According to r²SCAN, a Zn atom (bonded to 4 O; 3.82 Å from the defect) at interstitial H (charge +1; as a hydroxyl; nearest metals Ga at 2.3 Å, Zn at 2.5 Å, Zn at 2.6 Å, Ga at 2.6 Å and Zn at 2.8 Å) in amorphous InGaZnO4 (cooled at 270 K/ps) (remark: such values missed their lab check; a learned potential made the glass; includes a lasting rearrangement of the glass; the sign means little, as η is near 1) has a quadrupole coupling C_Q of ⁶⁷Zn of -23.1 MHz and a field-gradient asymmetry η of 0.98.